Computed values

* BiRh2Te2 (P63/mmc, #194): r2SCAN+rVV10 theoretical band gap with spin-orbit coupling 0.00 eV
* Y3MgIr8 (R3m, #160): r²SCAN theoretical band gap with spin-orbit coupling 0.00 eV
* Re6P13 (R-3): HSE theoretical band gap with spin-orbit coupling 0.00 eV
* Zr6Rh5Au (Immm, #71): r²SCAN theoretical band gap with spin-orbit coupling 0.00 eV
* YbNi (Pnma, #62): r²SCAN theoretical band gap with spin-orbit coupling 0.00 eV
* Ca2Ir3PdGe4 (P-4m2, #115): r²SCAN theoretical band gap with spin-orbit coupling 0.00 eV
* Sc4GaSnO (Cmcm, #63): r²SCAN theoretical band gap with spin-orbit coupling 0.00 eV
* K4Rh3IrS8 (R-3m): HSE theoretical band gap with spin-orbit coupling 2.02 eV
* SrWO2N (P1, #1): HSE theoretical band gap with spin-orbit coupling 0.00 eV
* AgCuIrO4 (Imma, #74): r2SCAN+U theoretical band gap with spin-orbit coupling 0.00 eV
* ZrCoIr (Imma): r²SCAN theoretical band gap with spin-orbit coupling 0.00 eV
* Ca8AgSn2 (C2/m, #12): r²SCAN theoretical band gap with spin-orbit coupling 0.00 eV
* ScPd6Au (P4/mmm, #123): r²SCAN theoretical band gap with spin-orbit coupling 0.00 eV
* Pd8Sb2S (C2/m, #12): HSE theoretical band gap with spin-orbit coupling 0.00 eV
* NaPu5Cl12 (C2/m, #12): r2SCAN+rVV10 theoretical band gap with spin-orbit coupling 0.00 eV
* Nb12InSb3 (Pmmm, #47): r²SCAN theoretical band gap with spin-orbit coupling 0.00 eV